compound	symmetry	theory	result
Ca2Pt3Si5	Ibam	r²SCAN	crystallographic density D_x 7.78 g/cc; energy above the lowest-energy combination of other phases -33 meV atom⁻¹; E_coh per atom 5.34 eV/atom; electronic density of states at the Fermi level N(E_F) 0.27 per eV per atom
hexagonal Cs3OI	P6_3/mmc	GGA-PBE	crystallographic density D_x 4.10 g/cc; energy above the lowest-energy combination of other phases -44 meV atom⁻¹; E_coh per atom 2.59 eV/atom
monoclinic Nb2ZrEu2O10	C2/c	r²SCAN	crystallographic density D_x 6.57 g/cc; energy above the lowest-energy combination of other phases 26 meV atom⁻¹; E_coh per atom 6.67 eV/atom
anti-K2NiF4-type Ba4Sb2O	-	r²SCAN+rVV10	crystallographic density D_x 5.35 g/cc; energy above the lowest-energy combination of other phases -62 meV atom⁻¹; E_coh per atom 4.29 eV/atom